Computed values

Q: What does DFT (r2SCAN) give for a Ga atom (bonded to 4 O; 3.87 Å from the defect) at an O vacancy (charge 0; the missing O was bonded to 2 In, 1 Ga and 1 Zn; nearest metals Zn at 1.5 Å, In at 1.9 Å, Ga at 2.1 Å, In at 3.0 Å and Ga at 3.6 Å) in non-crystalline InGaZnO₄ formed by cooling at 3 kelvin per picosecond (remark: not checked against measurements; a learned potential made the glass; includes a lasting rearrangement of the glass; with the core hole its sign may differ)?
A: The Ga 1s BE shift (initial state only) vs. mean Ga BE of the defect-free film is 0.39 eV and the initial-state ΔBE(Ga 1s) vs. the same atom without the defect is 0.40 eV.